DFT results

According to r2SCAN with semicore states, an O atom (bonded to 2 In and 1 Ga at 1.83 to 2.16 Å) in amorphous InGaZnO4 generated with a cooling rate of 270 K/ps (defect-free, quenched sample 2) (remark: such values missed their lab check; a learned potential made the glass) has a quadrupole coupling C_Q of ¹⁷O of 3.94 MHz.